Computed values

reaction Ta(N(CH3)2)4N* → Ta(N(CH3)2)4* + N* on N-terminated ε-TaN(10-11) by RPBE//rev-vdW-DF2 (remark: this method puts whole depositions too far uphill) => ΔE of reaction with adsorbates at infinite separation 0.26 eV